Relaxed structures from a DFT study of F on N's site at the threading screw (c-type) dislocation in GaN (P63mc)

They can include metastable forms and reference structures, such as a clean host or a free molecule. Learned potentials proposed many of the starting structures, and made any amorphous part.

The defect in the dipole's cell (FGa336N335, charge -1, net moment 1 μB), relaxed in r2SCAN:
672
Lattice="17.5781 -19.2567 2.5678 20.6375 19.2567 -2.5087 0 0 10.3674" pbc="T T T"
N 16.971 10.515 -1.356
N 15.385 13.273 -1.431
N 23.316 10.561 -1.294
N 24.897 13.334 -1.286
N 20.15 10.533 -1.249
N 18.566 13.278 -1.215
N 21.728 13.316 -1.168
N 20.124 16.072 -0.971
N 23.294 16.093 -0.997
Ga 13.749 8.684 -0.932
Ga 26.517 8.743 -0.855
Ga 15.347 11.433 -0.827
Ga 15.345 5.939 -0.664
Ga 16.943 8.688 -0.693
Ga 23.331 8.726 -0.65
Ga 24.923 11.483 -0.72
Ga 24.925 5.989 -0.639
Ga 20.141 8.703 -0.596
Ga 18.545 11.434 -0.633
Ga 21.733 11.464 -0.598
Ga 16.951 14.165 -0.607
Ga 18.545 5.953 -0.507
Ga 21.739 5.97 -0.496
Ga 20.13 14.203 -0.478
Ga 23.32 14.223 -0.512
N 4.245 3.238 -0.253
Ga 16.958 3.206 -0.325
Ga 20.151 3.218 -0.269
Ga 23.332 3.238 -0.32
Ga 18.513 16.946 -0.283
Ga 21.701 16.963 -0.239
Ga 12.199 0.46 0.022
Ga 15.391 0.465 -0.006
Ga 18.579 0.467 0.008
Ga 21.758 0.479 0.019
Ga 24.917 0.508 -0.006
N 32.933 3.375 0.049
N 7.49 3.226 0.057
N 9.261 0.389 0.235
Ga 2.626 2.287 0.228
Ga 17.015 -2.283 0.327
Ga 23.394 -2.265 0.375
Ga 31.4 2.202 0.419
Ga 5.821 2.284 0.352
Ga 34.457 2.3 0.396
Ga 13.83 -2.281 0.488
N 9.047 5.941 0.496
N 31.219 6.012 0.535
Ga 26.58 -2.237 0.586
N 10.616 8.689 0.681
Ga 24.985 -5.019 0.765
N 8.948 -3.137 0.784
N 10.736 3.207 0.804
N 29.658 3.251 0.845
N 29.648 8.758 0.774
N 7.43 -5.914 0.932
Ga 12.246 -5.016 0.92
Ga 10.636 -2.24 0.945
Ga 9.046 2.382 0.87
Ga 7.387 5.027 0.869
Ga 32.886 5.101 0.885
N 12.219 5.933 0.964
N 28.055 5.997 0.995
N 13.791 8.679 1.023
N 31.377 -3.198 1.067
Ga 8.981 7.77 1.14
N 26.475 8.75 1.098
N 15.393 11.415 1.126
Ga 10.651 -7.759 1.162
Ga 28.153 -5.016 1.151
N 24.895 11.505 1.234
N 5.813 -3.159 1.318
N 15.372 5.907 1.293
N 24.905 5.958 1.316
N 16.966 8.669 1.26
N 23.313 8.72 1.303
N 18.563 11.432 1.319
N 16.999 14.165 1.344
Ga 29.738 -7.807 1.418
Ga 9.063 -4.977 1.375
N 13.801 3.129 1.435
N 26.533 3.177 1.408
Ga 10.579 5.017 1.385
Ga 29.71 5.054 1.428
N 18.555 5.921 1.448
N 20.143 8.69 1.357
N 21.728 11.473 1.355
N 23.31 14.253 1.442
Ga 7.476 -7.76 1.519
N 34.552 -3.236 1.462
Ga 29.737 -2.225 1.47
N 21.734 5.939 1.458
Ga 12.161 7.776 1.524
N 20.146 14.222 1.475
Ga 31.328 -5.055 1.628
N 16.977 3.157 1.632
N 23.347 3.18 1.636
Ga 28.106 7.827 1.593
Ga 13.756 10.521 1.622
N 32.937 -0.506 1.729
N 7.16 -0.368 1.665
N 28.234 0.39 1.693
N 20.162 3.172 1.687
Ga 26.518 10.579 1.738
N 18.564 16.973 1.672
N 21.719 16.997 1.715
Ga 5.875 -5.025 1.792
N 1.02 -0.411 1.84
N 4.16 -0.389 1.802
Ga 15.347 7.77 1.828
Ga 15.372 13.235 1.8
Ga 7.396 -2.249 1.893
N 36.067 -0.417 1.879
Ga 28.235 2.344 1.942
Ga 13.751 5.019 1.862
Ga 26.541 5.062 1.874
Ga 24.932 7.813 1.877
Ga 16.953 10.51 1.874
Ga 23.335 10.558 1.936
Ga 24.928 13.324 1.942
N 29.505 -0.306 1.982
N 12.253 0.287 1.977
N 15.419 0.391 1.95
N 18.597 0.414 1.964
N 21.786 0.422 1.976
N 24.988 0.416 1.956
Ga 18.547 7.779 1.994
Ga 21.743 7.796 2.012
Ga 20.148 10.529 1.983
Ga 18.56 13.253 2.018
Ga 32.924 -2.362 2.097
Ga 12.23 2.216 2.053
Ga 16.953 5.033 2.096
Ga 23.347 5.056 2.108
Ga 21.738 13.295 2.062
N 18.611 -16.022 2.247
Ga 4.246 -2.278 2.185
N 2.609 2.351 2.184
Ga 20.151 5.044 2.17
Ga 23.322 16.057 2.23
N 15.413 -16.025 2.308
N 17.023 -2.336 2.282
N 20.216 -2.326 2.261
N 23.42 -2.323 2.334
Ga 8.804 0.344 2.31
Ga 31.31 0.738 2.254
Ga 15.385 2.284 2.317
Ga 24.973 2.318 2.304
N 5.798 2.38 2.301
Ga 20.135 16.031 2.256
N 13.842 -2.359 2.439
Ga 18.572 2.296 2.401
Ga 21.767 2.306 2.406
N 34.388 2.337 2.353
N 16.998 -13.285 2.508
N 20.207 -13.286 2.51
N 18.619 -5.068 2.486
N 21.816 -5.064 2.527
N 18.607 -10.547 2.609
N 17.016 -7.803 2.636
N 20.214 -7.807 2.615
N 15.424 -5.074 2.592
N 26.654 -2.341 2.564
Ga 34.437 0.416 2.63
Ga 37.641 0.448 2.647
Ga 2.592 0.461 2.582
Ga 5.711 0.474 2.584
N 23.419 -13.295 2.688
N 13.809 -13.234 2.664
N 15.411 -10.529 2.694
N 21.812 -10.549 2.68
N 23.413 -7.805 2.746
N 25.012 -5.055 2.72
Ga 17.014 -0.453 2.703
Ga 20.196 -0.446 2.705
Ga 23.39 -0.431 2.729
Ga 26.598 -0.421 2.733
Ga 17.013 -16.972 2.796
N 13.816 -7.802 2.809
Ga 13.85 -0.458 2.756
N 8.96 2.27 2.827
N 7.416 5.056 2.822
N 32.825 5.162 2.831
N 25.012 -10.561 2.907
N 12.199 -10.512 2.937
N 12.236 -5.082 2.872
N 10.682 -2.417 2.904
N 26.598 -7.815 3.017
Ga 18.625 -3.199 2.98
Ga 21.813 -3.19 3.009
Ga 4.191 3.209 2.973
Ga 15.404 -14.219 3.13
Ga 18.598 -14.222 3.06
Ga 21.785 -14.223 3.145
N 10.609 -7.754 3.119
N 28.196 -5.087 3.108
Ga 15.45 -3.206 3.072
Ga 10.717 -0.532 3.109
N 9.027 7.758 3.098
Ga 17.011 -11.469 3.243
Ga 20.196 -11.468 3.239
Ga 17.033 -5.955 3.209
Ga 20.213 -5.952 3.18
Ga 25.013 -3.167 3.167
Ga 32.811 3.29 3.229
Ga 18.614 -8.712 3.259
Ga 21.796 -8.71 3.318
Ga 23.395 -5.945 3.299
N 9.011 -4.981 3.336
N 31.037 2.552 3.311
Ga 7.37 3.176 3.269
N 10.624 4.965 3.347
Ga 23.379 -11.474 3.397
Ga 13.834 -11.439 3.406
Ga 15.435 -8.707 3.353
N 29.783 -7.821 3.374
Ga 13.857 -5.965 3.395
Ga 12.305 -3.234 3.373
N 29.918 -2.524 3.406
N 29.562 5.155 3.385
Ga 24.972 -8.721 3.525
N 7.429 -7.739 3.475
N 12.202 7.741 3.482
N 28.043 7.857 3.548
Ga 12.239 -8.688 3.591
Ga 26.556 -5.964 3.579
N 31.418 -5.121 3.578
N 13.791 10.512 3.578
Ga 10.645 -11.437 3.725
Ga 10.656 -5.922 3.742
N 5.844 -4.973 3.749
Ga 28.192 -3.247 3.657
Ga 8.974 5.918 3.72
N 26.479 10.592 3.693
Ga 28.148 -8.726 3.848
N 13.795 4.978 3.82
N 26.451 5.062 3.83
Ga 31.258 5.988 3.764
N 15.377 7.751 3.784
N 24.891 7.813 3.831
N 16.97 10.518 3.827
N 15.384 13.279 3.754
Ga 9.06 -8.676 3.929
N 7.429 -2.167 3.851
Ga 29.787 -0.685 3.948
N 27.952 2.295 3.894
N 18.555 7.768 3.947
Ga 10.57 8.689 3.909
N 20.145 10.539 3.935
N 23.313 10.565 3.89
N 24.893 13.34 3.898
Ga 29.75 -5.984 3.991
Ga 9.079 -3.158 3.989
N 33.039 -2.387 4.028
N 12.241 2.175 3.997
Ga 10.561 3.132 3.997
N 21.727 7.788 3.964
Ga 29.694 8.748 4.003
N 18.558 13.291 3.97
N 21.725 13.32 4.016
N 4.255 -2.231 4.141
Ga 29.525 3.383 4.141
N 16.968 5.004 4.05
N 20.142 5.02 4.123
N 23.304 5.037 4.061
Ga 7.477 -5.919 4.16
N 31.471 0.157 4.212
Ga 12.152 5.923 4.191
Ga 28.067 6.046 4.238
N 20.117 16.077 4.214
N 23.291 16.096 4.187
Ga 31.393 -3.327 4.321
N 15.385 2.243 4.271
N 24.868 2.279 4.256
Ga 13.749 8.686 4.251
Ga 26.504 8.76 4.331
N 18.562 2.261 4.355
N 21.73 2.271 4.359
Ga 15.347 11.437 4.357
Ga 5.894 -3.171 4.544
N 2.645 0.5 4.535
N 5.847 0.535 4.516
Ga 15.345 5.94 4.52
Ga 24.914 5.995 4.545
Ga 16.942 8.69 4.49
Ga 23.326 8.73 4.534
Ga 18.54 11.443 4.55
Ga 24.918 11.489 4.465
N 34.522 0.457 4.588
N 37.682 0.484 4.602
Ga 26.483 3.263 4.632
Ga 20.137 8.707 4.587
Ga 21.73 11.467 4.586
Ga 16.94 14.187 4.572
Ga 34.563 -3.295 4.7
N 13.78 -0.506 4.712
N 16.984 -0.49 4.658
N 20.169 -0.484 4.659
N 23.333 -0.48 4.683
N 26.438 -0.477 4.693
Ga 13.744 3.194 4.658
Ga 18.543 5.955 4.677
Ga 21.734 5.972 4.687
Ga 20.127 14.208 4.706
Ga 23.317 14.226 4.672
N 16.987 -16.918 4.754
N 18.607 -3.225 4.935
Ga 7.503 -0.402 4.904
Ga 28.072 0.519 4.899
N 4.247 3.238 4.93
Ga 16.957 3.207 4.858
Ga 20.148 3.219 4.914
Ga 23.325 3.239 4.862
Ga 18.509 16.954 4.907
Ga 21.697 16.965 4.945
N 18.593 -14.176 5.014
N 15.398 -3.227 5.029
N 21.812 -3.224 4.966
Ga 32.963 -0.623 4.958
Ga 4.254 -0.449 5.036
N 15.384 -14.182 5.089
N 21.793 -14.169 5.098
N 20.216 -5.965 5.135
N 25.023 -3.221 5.129
Ga 1.055 -0.466 5.069
Ga 36.093 -0.49 5.109
N 10.464 -0.402 5.09
Ga 31.399 1.961 5.147
N 17 -11.443 5.198
N 20.204 -11.441 5.193
N 18.61 -8.704 5.212
N 17.01 -5.961 5.163
Ga 12.198 0.461 5.205
Ga 15.39 0.465 5.178
Ga 18.578 0.467 5.192
Ga 21.754 0.479 5.202
Ga 24.91 0.511 5.176
N 7.491 3.226 5.241
N 32.933 3.245 5.186
N 15.408 -8.693 5.307
N 21.814 -8.708 5.272
N 23.422 -5.968 5.256
N 12.17 -3.197 5.336
N 23.406 -11.455 5.351
N 13.805 -11.417 5.362
N 13.8 -5.952 5.352
N 9.261 0.389 5.419
Ga 2.629 2.286 5.411
Ga 15.378 -16.071 5.533
Ga 18.583 -16.054 5.475
N 12.2 -8.681 5.548
N 25.012 -8.728 5.482
N 26.616 -5.973 5.538
Ga 17.015 -2.283 5.511
Ga 20.204 -2.279 5.489
Ga 5.822 2.284 5.535
N 28.241 -3.194 5.619
Ga 23.393 -2.265 5.557
Ga 34.488 2.254 5.557
Ga 16.994 -13.309 5.735
Ga 20.182 -13.3 5.739
N 10.597 -11.42 5.681
N 10.592 -5.919 5.701
Ga 18.617 -5.033 5.717
Ga 13.83 -2.28 5.672
N 9.047 5.94 5.679
N 31.225 5.972 5.717
Ga 18.601 -10.548 5.839
N 28.196 -8.741 5.806
Ga 20.205 -7.789 5.845
Ga 15.431 -5.033 5.822
Ga 21.803 -5.03 5.756
Ga 26.572 -2.232 5.764
Ga 13.824 -13.278 5.909
Ga 23.369 -13.307 5.914
Ga 15.424 -10.537 5.928
Ga 21.788 -10.547 5.909
N 9.016 -8.671 5.885
Ga 17.022 -7.786 5.868
N 29.793 -5.972 5.949
Ga 24.984 -5.02 5.947
N 10.616 8.688 5.865
Ga 13.836 -7.781 6.04
Ga 23.39 -7.79 5.974
N 8.947 -3.135 5.968
N 10.736 3.207 5.988
N 29.655 8.743 5.959
Ga 24.974 -10.562 6.135
N 7.428 -5.909 6.117
Ga 12.247 -5.014 6.104
Ga 10.635 -2.239 6.128
Ga 9.046 2.382 6.054
N 29.639 3.183 6.089
Ga 7.387 5.026 6.053
Ga 32.862 4.991 6.053
N 12.219 5.932 6.147
Ga 12.236 -10.526 6.165
Ga 26.565 -7.796 6.244
N 28.064 5.981 6.189
N 13.791 8.679 6.207
Ga 10.651 -7.755 6.346
Ga 28.15 -5.022 6.329
N 31.386 -3.191 6.256
Ga 8.981 7.769 6.324
N 26.48 8.745 6.285
N 15.391 11.418 6.31
N 16.965 8.67 6.444
N 24.897 11.503 6.419
N 5.812 -3.156 6.502
N 15.372 5.907 6.476
N 24.902 5.96 6.5
N 20.142 8.691 6.54
N 23.313 8.721 6.487
N 18.562 11.434 6.501
N 21.727 11.475 6.539
N 16.997 14.165 6.521
Ga 29.74 -7.803 6.601
Ga 9.063 -4.974 6.559
Ga 29.732 -2.249 6.607
N 13.801 3.129 6.619
N 26.496 3.178 6.587
Ga 10.579 5.016 6.569
Ga 29.719 5.016 6.615
N 18.554 5.922 6.631
N 21.732 5.94 6.641
N 23.309 14.254 6.626
Ga 7.474 -7.754 6.703
N 34.531 -3.197 6.654
Ga 12.161 7.775 6.708
N 20.143 14.227 6.659
Ga 31.33 -5.05 6.816
N 7.16 -0.367 6.849
N 16.975 3.157 6.815
N 23.336 3.181 6.82
Ga 28.112 7.817 6.779
Ga 13.756 10.52 6.806
N 32.832 -0.388 6.943
N 28.213 0.375 6.876
N 20.158 3.173 6.87
Ga 26.521 10.576 6.923
N 18.556 16.985 6.861
N 21.717 17.001 6.899
Ga 5.873 -5.023 6.976
N 1.014 -0.409 7.025
N 4.158 -0.388 6.987
Ga 13.751 5.019 7.046
Ga 15.347 7.77 7.012
Ga 15.369 13.236 6.985
Ga 7.395 -2.248 7.077
N 36.049 -0.414 7.071
N 29.524 -0.281 7.142
N 15.418 0.391 7.134
N 18.596 0.414 7.148
N 24.98 0.416 7.142
Ga 28.171 2.33 7.104
Ga 26.534 5.06 7.056
Ga 24.931 7.813 7.061
Ga 16.952 10.511 7.058
Ga 23.335 10.559 7.12
Ga 24.928 13.323 7.126
N 12.253 0.286 7.161
N 21.782 0.422 7.16
Ga 12.23 2.215 7.237
Ga 18.547 7.779 7.178
Ga 21.743 7.796 7.196
Ga 20.148 10.529 7.166
Ga 18.56 13.252 7.201
Ga 21.736 13.298 7.245
Ga 32.902 -2.294 7.258
Ga 31.218 0.823 7.302
Ga 16.952 5.033 7.28
Ga 23.344 5.056 7.292
N 18.615 -16.024 7.43
Ga 4.244 -2.276 7.37
N 20.214 -2.328 7.445
N 2.61 2.352 7.368
Ga 20.15 5.044 7.354
Ga 20.132 16.036 7.442
Ga 23.321 16.058 7.414
N 15.426 -16.033 7.487
N 17.022 -2.337 7.466
N 23.415 -2.326 7.516
Ga 8.803 0.344 7.495
Ga 15.384 2.283 7.501
Ga 24.956 2.318 7.494
N 5.798 2.38 7.485
N 34.398 2.351 7.53
N 13.841 -2.36 7.623
Ga 18.57 2.295 7.585
Ga 21.761 2.306 7.59
N 16.994 -13.29 7.691
N 20.205 -13.287 7.694
N 18.617 -5.07 7.67
N 21.814 -5.066 7.711
N 26.643 -2.349 7.747
N 18.604 -10.549 7.793
N 17.012 -7.809 7.821
N 20.212 -7.809 7.799
N 15.423 -5.076 7.776
Ga 34.42 0.443 7.792
Ga 2.589 0.462 7.766
Ga 5.71 0.474 7.768
Ga 37.633 0.451 7.828
N 13.788 -13.279 7.861
N 23.419 -13.296 7.871
N 21.811 -10.551 7.864
N 15.402 -10.544 7.881
N 23.411 -7.808 7.929
N 25.009 -5.06 7.904
Ga 13.849 -0.459 7.94
Ga 17.013 -0.454 7.887
Ga 20.193 -0.447 7.889
Ga 23.383 -0.434 7.913
Ga 26.576 -0.43 7.919
Ga 17.022 -16.981 7.976
N 13.814 -7.808 7.994
N 8.961 2.27 8.011
N 7.416 5.056 8.006
N 32.807 5.085 8.005
N 25.01 -10.564 8.091
N 12.197 -10.526 8.12
N 12.236 -5.084 8.056
N 10.682 -2.418 8.088
Ga 18.596 -14.225 8.243
N 26.595 -7.822 8.2
Ga 18.623 -3.201 8.164
Ga 21.809 -3.192 8.193
Ga 4.191 3.21 8.157
Ga 15.405 -14.234 8.316
Ga 21.784 -14.224 8.328
N 10.61 -7.76 8.303
N 28.189 -5.109 8.285
Ga 15.449 -3.208 8.257
Ga 10.717 -0.533 8.293
N 9.027 7.757 8.281
Ga 17.009 -11.475 8.427
Ga 20.195 -11.469 8.423
Ga 18.612 -8.715 8.443
Ga 17.031 -5.959 8.393
Ga 20.211 -5.954 8.364
Ga 25.003 -3.173 8.352
Ga 15.43 -8.717 8.537
Ga 21.795 -8.711 8.502
Ga 23.392 -5.948 8.483
N 9.012 -4.984 8.52
N 29.883 -2.548 8.548
Ga 7.37 3.176 8.453
Ga 32.812 3.215 8.47
N 10.624 4.964 8.53
Ga 13.822 -11.468 8.589
Ga 23.377 -11.475 8.581
N 29.784 -7.822 8.557
Ga 13.856 -5.969 8.579
Ga 12.305 -3.236 8.556
N 29.61 5.068 8.569
Ga 24.969 -8.724 8.709
N 7.433 -7.744 8.66
N 31.161 2.214 8.68
N 12.202 7.74 8.666
N 28.06 7.822 8.733
Ga 12.239 -8.699 8.775
Ga 26.548 -5.976 8.765
N 31.415 -5.11 8.766
Ga 28.162 -3.285 8.838
N 13.79 10.509 8.762
Ga 10.65 -11.467 8.904
Ga 10.657 -5.926 8.925
N 5.845 -4.974 8.933
Ga 8.974 5.918 8.904
Ga 31.271 5.966 8.948
N 26.486 10.579 8.876
Ga 28.148 -8.728 9.032
N 7.429 -2.167 9.035
N 13.796 4.978 9.004
N 26.462 5.051 9.011
N 15.378 7.75 8.968
N 24.897 7.807 9.014
Ga 9.064 -8.686 9.112
Ga 29.607 -0.762 9.058
N 27.956 2.276 9.066
N 18.557 7.767 9.131
N 21.731 7.785 9.148
Ga 10.57 8.688 9.092
Ga 29.749 -5.988 9.177
Ga 9.079 -3.16 9.173
N 33.045 -2.37 9.199
N 12.241 2.174 9.181
Ga 10.562 3.132 9.18
N 16.97 5.003 9.234
N 23.311 5.035 9.245
Ga 29.699 8.736 9.186
Ga 7.478 -5.923 9.344
N 4.255 -2.231 9.325
Ga 29.589 3.267 9.268
N 20.145 5.02 9.307
N 24.88 2.28 9.446
Ga 12.152 5.922 9.375
Ga 28.099 6 9.415
Ga 31.383 -3.315 9.504
F 31.425 -0.293 9.474
N 15.386 2.243 9.455
N 18.564 2.26 9.539
N 21.735 2.27 9.544
Ga 5.894 -3.172 9.727
N 2.642 0.501 9.719
N 5.846 0.535 9.7
N 16.985 -0.491 9.841
N 20.172 -0.484 9.843
N 34.494 0.502 9.751
N 37.676 0.494 9.783
Ga 13.744 3.194 9.841
Ga 26.5 3.262 9.823
N 16.988 -16.917 9.936
Ga 34.567 -3.31 9.878
N 13.78 -0.507 9.896
N 23.338 -0.481 9.866
N 26.456 -0.474 9.877
N 18.607 -3.226 10.119
Ga 7.502 -0.403 10.088
Ga 28.063 0.564 10.114
N 18.593 -14.176 10.198
N 15.398 -3.228 10.213
N 21.813 -3.224 10.15
Ga 33.111 -0.695 10.221
Ga 4.252 -0.448 10.22
N 15.387 -14.184 10.273
N 21.793 -14.169 10.282
N 17.01 -5.964 10.347
N 20.216 -5.965 10.318
N 25.025 -3.219 10.314
Ga 1.051 -0.462 10.252
Ga 36.091 -0.469 10.29
N 10.464 -0.403 10.274
N 16.999 -11.444 10.381
N 20.203 -11.441 10.376
N 18.609 -8.704 10.396
N 23.422 -5.967 10.44
N 23.405 -11.455 10.535
N 13.796 -11.436 10.543
N 15.405 -8.7 10.491
N 21.814 -8.708 10.456
N 13.799 -5.955 10.535
N 12.17 -3.199 10.52
Ga 15.38 -16.07 10.718
Ga 18.583 -16.054 10.659
N 12.199 -8.688 10.731
N 25.012 -8.728 10.666
N 26.617 -5.973 10.724
Ga 20.205 -2.28 10.673
N 28.247 -3.196 10.796
Ga 16.993 -13.308 10.92
Ga 20.182 -13.3 10.922
N 10.601 -11.443 10.861
N 10.592 -5.923 10.885
Ga 18.616 -5.034 10.9
Ga 21.803 -5.03 10.94
Ga 18.6 -10.548 11.023
N 28.195 -8.743 10.989
Ga 20.204 -7.789 11.029
Ga 15.431 -5.035 11.006
Ga 13.806 -13.305 11.076
Ga 23.368 -13.307 11.097
Ga 15.417 -10.546 11.108
Ga 21.788 -10.547 11.093
N 9.019 -8.682 11.068
Ga 17.019 -7.79 11.05
N 29.79 -5.978 11.133
Ga 13.834 -7.785 11.224
Ga 23.39 -7.79 11.158
Ga 24.974 -10.562 11.319
Ga 12.235 -10.535 11.347
Ga 26.566 -7.795 11.429
